RPBE at r2SCAN's lattice gives a native oxygen interstitial neighboring a hydrogen interstitial in monoclinic ZrO2 in P21/c (C1-symmetric defect at the 3-fold O site, q = +1) a bond length r(H–O) in the defect centre of 0.979 Å, a H···O distance from the defect H atom to the nearest acceptor it points toward of 1.936 Å and a d(O–O) at the defect of 1.497 Å.

DFT-LDA gives O-deficient, La-doped monoclinic ZrO2 (P21/c), 18.8% of cation sites holding La and 4.69% of O sites empty for charge neutrality (σ = 0, single SQS configuration, Zr26La6O61) (remark: not checked against measurements) an average ion-clamped dielectric constant ε∞ of 5.12.

scalar-relativistic r2SCAN gives an isolated pair of neutral He and Ta atoms (lowest electronic state found) an energy of the next electron configuration found above the lowest at 1.2 Å separation of 0.25 eV, an energy of the next electron configuration found above the lowest at 1.3 Å separation of 0.15 eV, an energy of the next electron configuration found above the lowest at 1.4 Å separation of 0.08 eV, an energy of the next electron configuration found above the lowest at 1.5 Å separation of 0.02 eV, an energy of the next electron configuration found above the lowest at 1.6 Å separation of 0.01 eV and an energy of the next electron configuration found above the lowest at 1.8 Å separation of 0.03 eV.

r2SCAN meta-GGA predicts that a Zn atom (bonded to 5 O; 3.97 Å from the defect) at an O vacancy (charge +2; the missing O was bonded to 1 In, 1 Ga and 2 Zn; nearest metals Zn at 1.9 Å, Ga at 2.1 Å, Zn at 2.5 Å, In at 3.0 Å and Ga at 3.1 Å) in InGaZnO4 in the amorphous phase (remark: not checked against measurements; a learned potential made the glass; without the cell's charged background, about 0.2 eV higher per unit of positive charge; with the core hole its sign may differ) has a Zn 1s binding energy shift in the initial-state approximation, relative to the Zn mean in the pristine film of 0.27 eV and an initial-state chemical shift of the Zn 1s XPS binding energy from the same atom's defect-free value of 0.10 eV.

ωB97X-D3(BJ) predicts that gaseous Si(SiCl3)Cl2 (name: dichloro(trichlorosilyl)silicon) has a zero-point energy correction of 0.282 eV, a minimum harmonic frequency ω_min of 25 cm⁻¹ and an ω_max (harmonic) of 624 cm⁻¹.

rev-vdW-DF2 gives CH3O adsorbed on Ir(111) (supercell area of 1.03 nm²) an adsorbate formation energy, averaged over all adsorbates at 1.0/nm², with respect to CH4(g), H2O(g) and H2(g) of 1.13 eV, an adsorbate formation energy, averaged over all adsorbates at 2.9/nm², with respect to CH4(g), H2O(g) and H2(g) of 1.11 eV, an adsorbate formation energy, averaged over all adsorbates at 4.8/nm², with respect to CH4(g), H2O(g) and H2(g) of 1.12 eV, an adsorbate formation energy, averaged over all adsorbates at 5.8/nm², with respect to CH4(g), H2O(g) and H2(g) of 1.13 eV, an adsorbate formation energy, averaged over all adsorbates at 6.8/nm², with respect to CH4(g), H2O(g) and H2(g) of 1.12 eV and an adsorbate formation energy, averaged over all adsorbates at 7.8/nm², with respect to CH4(g), H2O(g) and H2(g) of 1.18 eV.

r2SCAN with half a core hole predicts that an O atom (neighbours Zn at 1.93 Å (which has 4 O), Zn at 1.94 Å (4 O), Zn at 1.97 Å (4 O)) in indium zinc oxide (amorphous, 1 In per 1 Zn) (defect-free, melt-quenched sample 1, broadened by 1 eV, energy scale aligned to the experimental peak of ZnO) (remark: such values missed their lab check; a learned potential made the glass) has an O K-edge XANES onset energy at σ = 0.25 Mb of 531.50 eV, an O K-edge absorption centroid position in the 528–548 eV window of 538.57 eV, an O K-edge XANES peak energy (peak 1 of 3) of 533.9 eV, an energy of the 2nd of 3 peaks in the O K-edge XANES of 537.5 eV and a position of the 3rd of 3 oxygen K-edge X-ray absorption peaks of 542.6 eV.

transition-state theory on r2SCAN+rVV10 gives MoO2Cl2 adsorbed on a full inhibitor layer of hexafluoroacetylacetone (enol) (bound by Hhfac → C5HO2F6* + ½ H2; 2.8 per nm²) on clean TiN (100) facet (surface cell area 1.78 nm², p = 10 Pa) (remark: not checked against measurements; its electronic state is in doubt; with estimated vibrations) a log10(equilibrium coverage) of the molecularly adsorbed species at 400 °C, as a fraction of sites and with reactions neglected of -10.3.

DD-RSH-CAM gives Sb on Al's site in Al7BN8 in Cm (an ordered alloy, on the 4b site with 4 N neighbours at a mean 1.90 Å) (remark: the carriers may be the host's own; a charge may not be stable) a minimum stable charge state of -3 e.

PBEsol ΔSCF on r2SCAN+rVV10 geometries predicts that an N atom (in H4NSi3; bonded to 3 Si, and to 2 Ru of the surface) of reacted trisilylamine (split into H4NSi3 (on O and Ru) and 5 × H (on Ru)) on Ru(0001), with a quarter layer of O in hcp hollows (2×2) (coverage 0.99 per nm²) (remark: not checked against measurements; other products may be lower) has an EB(N 1s) + Φ(adsorbate-free surface) − EB(N 1s of N bonded to 3 Si in gas-phase SiH3(NSi2H6)) of -1.12 eV.

DD-r2SCAN gives a fluorine interstitial in monoclinic HfO2 in P21/c (N↑ − N↓ equivalent to 1 μB at q = 0 and 0 μB at q = -1, higher-lying local minimum at q = -1) (remark: such values missed their lab check) a full width at half maximum of the emission band at 0 K for electron capture at charge 0 of 0.63 eV.

rev-vdW-DF2 predicts that the band of the scissor of CH2 bonded to C and N (mixed with the antisymmetric deformation of CH3 bonded to C; the higher in wavenumber of 2 such; one mode per cell) at the reacting site after the step Hf(NEtMe)4 → Hf(NEtMe)3* + NEtMe* on clean β-Si3N4(0001) surface (1.5 nm² surface cell) (remark: not checked against measurements; the product may have lower forms) has an infrared band strength per cell for out-of-plane polarisation of 1.6 km/mol.